When the $\mathrm{Ga_{Sn}}$ defect (site 1 of 3) in Ag1 Ba2 In3 Sn4 (space group C222) (sublattice concentration 1/12) is calculated with optB88-vdW, the D(E) averaged from about 0.4 eV below to about 0.4 eV above E$_F$ is 0.352 states/eV per atom. We ran LDA on the $\mathrm{Ge_{Ga}}$ defect in Ga1 Ir3 Y2 (space group R-3m) (sublattice concentration 1/4) (remark: doubtful: it includes the strain energy of another functional's geometry) and found that its energy of substitution is -0.06 eV. We ran r²SCAN+rVV10 on the $\mathrm{In_{Sn}}$ defect in Mo2 S10 Sn2 W1 (space group P1) (sublattice concentration 1/4) and found that its energy of substitution is -0.02 eV. We ran mBEEF on Co1 Hf3 In2 Zr3 (space group P-62m) and found that its cell volume per atom is 20.6 Å3/atom. We ran HSE06 on a Cd2 Mg1 O3(010) slab (space group Cc) (15.6 Å thick) and found that its surface formation energy is 1.03 J m-2. We ran optB88-vdW on a neutral Ga-on-Pd antisite in MgRhPdGa (space group F-43m) (32-atom cell, from the pure elements) (remark: doubtful: it includes the strain energy of another functional's geometry) and found that its E$_f$ is 2.18 eV. We ran WC on As2 Cs2 Mg1 Pb1 (space group P-4m2) and found that its D(E) averaged from about 0.4 eV below to about 0.4 eV above E$_F$ is 0.208 states/eV per atom. We ran LDA on the $\mathrm{Va_{As}}^{0}$ defect (site 2 of 4) in As4 In6 P1 Sb1 (space group P3m1) (vs. pure elements, 36 atoms/cell) (remark: doubtful: it includes the strain energy of another functional's geometry) and found that its E$_f$ is 2.64 eV. We ran HSE06 on Mg2 Sc1 Zn1 (space group P4mm) (remark: doubtful: it includes the strain energy of another functional's geometry) and found that its heat of formation is -0.13 eV/atom. When Ge1 Sc1 Te3 (space group P2$_1$/m) is calculated with TM (remark: doubtful: it includes the strain energy of another functional's geometry), the heat of formation is -0.62 eV/atom. When the $\mathrm{P_{S}}$ defect (next to 2 Ac, 1 La and 3 Rb) in Ac1 La1 Rb2 S4 (space group P2/m) (sublattice concentration 1/16) is calculated with DD-RSH-CAM (remark: doubtful), the theoretical width of the largest electronic gap close to E$_F$ is 2.040 eV. We ran HISS on the $\mathrm{Sn_{Nb}}$ defect (site 2 of 4) in Ir1 Nb6 W1 (space group Amm2) (16.7% Sn doping) and found that its D(E) averaged from about 0.4 eV below to about 0.4 eV above E$_F$ is 0.487 states/eV per atom. We ran r2SCAN on an Al1 Au4(001) slab (space group P2$_1$3) (3.5 Å thick) and found that its surface formation energy is 0.92 J m-2. When the $\mathrm{Te_{i}}^{0}$ defect in ordered Cd$_{0.25}$Zn$_{0.75}$S$_{0.75}$Te$_{0.25}$ (space group Cm) (supercell of 32 atoms) is calculated with r2SCAN, the theoretical width of the largest electronic gap close to E$_F$ is 0.887 eV and the theoretical energy gap between occupied and unoccupied states is 0.887 eV. We ran PBEsol on a film, in (100) orientation, of In1 Lu2 Ni2 (approximately 7 Å thick) and found that its electron work function is 3.37 eV. We ran HSE06 on an In1 La1 Ru1(10-10) slab (space group P-62m) (6.4 Å thick) and found that its theoretical energy band gap is 0.00 eV. We ran r²SCAN+D3(BJ)-ATM on an O7 Ti2 V2(010) slab (space group C2/m) (12.8 Å thick) and found that its net magnetic moment μ is 0.36 Bohr magnetons per atom. When ordered Sn$_{0.5}$Ge$_{0.5}$ (space group P6$_3$mc) is calculated with HSE06, the theoretical energy band gap is 0.00 eV. We ran PBEsol on ordered CdBe$_2$Se$_{2.5}$S$_{0.5}$ (space group P1) and found that its theoretical energy band gap is 2.40 eV. When the $\mathrm{Mg_{Sn}}^{0}$ defect (site 3 of 3) in La2 Mg1 Pt3 Sn4 (space group P-4m2) (supercell of 30 atoms) is calculated with BEEF-vdW, the D(E) averaged from about 0.4 eV below to about 0.4 eV above E$_F$ is 0.487 states/eV per atom. When a silver metaborate(110) slab (space group I-42d) (11.5 Å thick) is calculated with LDA, the EA is 4.76 eV. We ran r2SCAN on Pd substituting for Cu in TiCu2 (space group Fd-3m) (1 in 16) and found that its D(E) averaged from about 0.4 eV below to about 0.4 eV above E$_F$ is 0.826 states/eV per atom, its DOS spin polarization near E$_F$ is 25.82 %, its total spin magnetic moment of the cell is 15.45 Bohr magnetons and its maximum site-projected spin moment is 1.401 Bohr magnetons. We ran HISS on the $\mathrm{B_{i}}^{0}$ defect in Ga5 Rh2 (space group P-1) (supercell of 28 atoms) and found that its D(E) averaged from about 0.4 eV below to about 0.4 eV above E$_F$ is 0.197 states/eV per atom. When the $\mathrm{Al_{Sn}}$ defect in Hf2 Se8 Sn1 Zr1 (space group P3m1) (sublattice concentration 1/4) is calculated with HSE06+D3(BJ), the theoretical width of the largest electronic gap close to E$_F$ is 0.849 eV, the theoretical energy gap between occupied and unoccupied states is 0.000 eV and the maximum site-projected spin moment is 0.130 Bohr magnetons. When the $\mathrm{Va_{Pb}}^{0}$ defect (next to 3 S and 3 Te) in ordered PbS$_{0.5}$Te$_{0.5}$ (space group P-1) (vs. pure elements, 32 atoms/cell) is calculated with PET-OMAD-S (machine-learned potential), the E$_f$ is 1.39 eV. We ran TM on MgAgCuIn (space group F-43m) (remark: doubtful: it includes the strain energy of another functional's geometry) and found that its heat of formation is -0.09 eV/atom. When yttrium diselenide (space group P-1) is calculated with PBEsol, the shear modulus (VRH average) is 23.36 GPa, the isotropic Young's modulus in the Voigt–Reuss–Hill (VRH) scheme is 62.39 GPa, the Poisson's ratio (Voigt–Reuss–Hill average) is 0.336, the isotropic aggregate V$_P$ is 4.205 km s⁻¹, the polycrystalline shear wave velocity is 2.092 km s⁻¹ and the θ$_D$ from elastic constants is 237.2 K. When Cr2In4SeS7 (space group Cm) is calculated with PBEsol, the crystallographic density D$_x$ is 4.770 g/cm³, the nearest-neighbor distance averaged over all atoms is 2.458 Å, the length of lattice vector a is 13.07 Å, the unit-cell edge length b is 7.393 Å, the c-axis lattice parameter is 7.758 Å and the β (conventional cell) is 126.4 deg. When vanadium substituting for Cu in rhombohedral β-CuCNS (12.5% V doping) is calculated with r2SCAN, the length of lattice vector a is 3.792 Å, the c-axis lattice parameter is 16.53 Å, the mean shortest interatomic distance from the doping site is 1.968 Å and the volume change per atom is 1.192 %. We ran PBEsol on a film, in (001) orientation, of In1 Mg3 Pd1 (thickness: approx. 9 Å, indexing: ordered cell, substitution: Sn for outermost In) (remark: doubtful) and found that its electron work function is 4.07 eV. We ran HISS on a Ga1 La6 Sb2(10-10) slab (space group P-62m) (7.4 Å thick) (remark: doubtful: it includes the strain energy of another functional's geometry) and found that its surface formation energy is 0.85 J m-2. When the (001) surface of Ag7Cu2 (space group P-1) (12.0 Å film) is calculated with r2SCAN, the nearest-neighbor distance averaged over all atoms is 2.647 Å, the extent of the slab's atomic coordinates along the surface normal is 10.72 Å and the shortest interatomic contact is 2.556 Å.